formula  space group  case  method  remark  result
Pt5Ir4  I4/mmm  -  v2-sregTM  -  density of states within about 0.2 eV of the Fermi level 1.580 states/eV per atom
Sn2Hf3S3Se7  P3m1  point defect As_{S} (site 2 of 3), 1 in every 9 substituted  HSE06+D3(BJ)  -  theoretical gap between filled and empty levels 0.000 eV
SnZnPSb  Cc  (010) face, thickness t = 12.7 Å  HSE06 hybrid DFT  -  ionization potential 5.15 eV
PbYb  P4/mmm  (101) face, thickness t = 13.8 Å  r2SCAN meta-GGA  -  surface energy 0.62 J/m2
Al7Ni5Rh2  P2/m  neutral point defect Rh_{Al} (site 4 of 4), 28-atom simulation cell  r2SCAN+rVV10  -  density of states within about 0.4 eV of the Fermi level 0.500 states/eV per atom
Ni5Pd  P-3m1  -  r2SCAN+rVV10  -  formation energy 0.07 eV/atom
CoTeS  P3m1  2D slab, thickness of 2 layers  r2SCAN+rVV10  -  mean distance to the nearest neighbour 2.339 Å; height between the outermost atoms 8.274 Å; mean spacing of the layers 5.612 Å
La5GeSe4  I4/m  neutral point defect V_{La} (next to 1 Ge and 5 Se), vs. pure elements, 30 atoms/cell  rev-vdW-DF2  doubtful: it includes the strain energy of another functional's geometry  formation energy 2.79 eV
CuPt2  I41/amd  -  MACE-MPA-0 (machine-learned potential)  -  volume 16.5 Å³/atom
ZrSSe  P2/m  2D slab, thickness 1 layer  vdW-DF3-opt2  -  electron affinity 5.47 eV
Sn3NbS8  C2/m  -  HSE06+D3(BJ)  -  theoretical band gap 0.00 eV
BiInO3  R3c  Ga substituting for In, 1 in 8  HSE06 hybrid DFT  -  theoretical widest gap near the Fermi level 4.311 eV; theoretical gap between filled and empty levels 4.311 eV
W2Ba3O9  R-3c  point defect Ga_{W}, 1 in every 4 substituted  r2SCAN meta-GGA  -  net spin moment of the cell 3 μB; largest spin moment on one atom 0.604 μB
SnPdLu  P31m  -  HSE06 hybrid DFT  -  density of states within about 0.4 eV of the Fermi level 0.318 states/eV per atom
Bi4YIn3O12  P1  -  r2SCAN meta-GGA  doubtful  hole mass (harmonic mean over directions) 2.628 m_e
Al2CoRu  Pmm2  neutral point defect V_{Ru} (next to 8 Al), 24-atom simulation cell  DFT (PBEsol)  -  density of states within about 0.4 eV of the Fermi level 0.581 states/eV per atom
V2CaO5  P21/m  -  DSH  -  theoretical widest gap near the Fermi level 5.251 eV; theoretical gap between filled and empty levels 5.251 eV; largest spin moment on one atom 0.814 μB
ScHf2Pt9  P4/mmm  neutral O interstitial, 24-atom cell  HISS  -  density of states within about 0.4 eV of the Fermi level 0.314 states/eV per atom
Zn2AgMg5  Fmmm  point defect Cu_{Zn}, 1 in every 8 substituted  HSE06 hybrid DFT  doubtful: it includes the strain energy of another functional's geometry  substitution energy -0.10 eV
PtMn  P4/mmm  Al substituting for Pt, 1 in 16  DFT (PBEsol)  doubtful: the run may have ended in a false, metastable or unconverged electronic or spin state  lattice constant a 2.720 Å; lattice constant c 3.740 Å; mean distance from the doped site to its 12 nearest neighbours 2.693 Å; change in volume per atom -0.395 %
FeLa2LiO6  R-3  point defect Pb_{Fe}, 1 in every 4 substituted  r2SCAN meta-GGA  not the ground state  net spin moment of the cell 10 μB; largest spin moment on one atom 2.454 μB
Ga5AlMn2  C222  -  DFT (PBEsol)  -  magnetic moment 0.47 μB/atom
BiAuSrSe3  P21/m  (010) face, thickness t = 12.2 Å  HISS  -  theoretical smallest direct gap 2.040 eV
Ni9TaSb2  P4/mmm  neutral point defect V_{Ni} (site 3 of 4), 48-atom simulation cell  r2SCAN meta-GGA  -  density of states within about 0.4 eV of the Fermi level 0.621 states/eV per atom